Calculated properties

[r²SCAN] Zr2Be2C3 (#166): mean atomic volume = 10 Å^3/atom
[r²SCAN] Bi8Ge3O18 (P1), (011) surface (remark: perhaps lowered by a distortion): surface energy = 0.4 J/m²
[PBEsol] Sc3ZrTiN5 (#107): shear modulus G = 181 GPa, modulus of elasticity = 434 GPa
[r²SCAN] Th2Ni3 (#63): mass per unit volume = 10.92 g/cm^3, signed distance to the hull of all other phases (positive above) = 9 meV per atom, cohesive energy = 5.54 eV/atom, electronic DOS g(E_F) = 0.83 per eV per atom
[HSE06] BeWN2 (P63mc): computed band gap E_g = 1.9 eV
[r²SCAN] Co2Sn13 (#2): shear modulus G = 24 GPa, modulus of elasticity = 62 GPa
[r2SCAN+rVV10] Hg2In8SnSe3S13 (#8): mean atomic volume = 24 Å^3/atom
[r²SCAN] CsRa2Nb3O10 (P4/mmm): magnetic moment = 0.0 μB/atom